Computed values

When Si: the Si(001) surface with 2 P and 2 H added, structure 70c788 is calculated with PBEsol, the net change in energy since the start is -2.68 eV.

When HfO2: monoclinic HfO2 with 1 Si added, and 1 Hf and 2 O removed, in charge state +2, structure cd27c0 is calculated with PBEsol, the net change in energy since the start is 0.21 eV.

When SiO2: α-quartz with 1 F and 2 H added, in charge state −1, structure 788a4e is calculated with PBEsol, the net change in energy since the start is -1.13 eV.